First-principles data

r²SCAN predicts that CuGa3As2Se2 (#115) has a rigidity modulus of 38 GPa and a Young's modulus of 97 GPa.
r2SCAN+rVV10 gives Fm-3m NbN(100) on Fd-3m LiGa(111) an ideal work of separation of 1.41 J/m², a shortest film–substrate distance of 1.89 Å and a contact potential difference V_CPD of -0.0809 eV.
r2SCAN+rVV10 predicts that Im-3m Mo(110) on P42/nmc Zn3P2(100), fit 2 (remark: this method failed a lab check: work of separation) has an ideal work of separation of 3.30 J/m².
r2SCAN+rVV10 gives AgScSe2(10-10) grown on antimony telluride (0001) an ideal work of separation of 0.311 J/m², a shortest film–substrate distance of 2.91 Å and an interface dipole Δ of 0.681 eV.
r2SCAN+rVV10 predicts that strontium molybdate (001) grown on zinc aluminum selenide (100) has an ideal work of separation of 0.216 J/m², a shortest film–substrate distance of 3.10 Å and an interface dipole Δ of 0.495 eV.
r2SCAN+rVV10 predicts that Na3AgO2(112) grown on tetragonal barium titanate (110) has an ideal work of separation of 1.23 J/m², a shortest film–substrate distance of 1.87 Å and an interface dipole Δ of -1.49 eV.
r2SCAN+rVV10 predicts that monolayer BiOI on PdTe2 has an unrelaxed work of adhesion of 0.231 J/m², an interlayer spacing at the contact of 3.63 Å, a contact work function of 4.80 eV and an E_vac(with sheet) − E_vac(without sheet) of -0.110 eV.
RPBE predicts that the (100) surface plane of rock-salt TiN (#225) has a RPBE adsorption energy of N of 1.32 eV.
r2SCAN with HSE06 band edges gives a film of Be3Au on a-HfO2 (remark: a learned potential made the glass; doubtful) a p-SBH of 4.29 eV.
r2SCAN+rVV10 with HSE06 band edges gives YPd3(100) deposited on AgIn5Se8(001) (remark: this method failed a lab check: a barrier's change between two metals on one substrate) an n-SBH of 0.542 eV and a p-SBH of 0.639 eV.
r2SCAN+rVV10 gives Ta2Tc (#139) a crystal density of 15.44 g/cm^3, an E_compound − E_competing phases of -15 meV atom⁻¹, a cohesive energy of 8.16 eV atom⁻¹ and an electronic DOS g(E_F) of 0.33 per eV per atom.
r2SCAN with HSE06 band edges predicts that a film of thallium on a-HfSiO4 (remark: a learned potential made the glass; doubtful) has a p-SBH of 4.93 eV.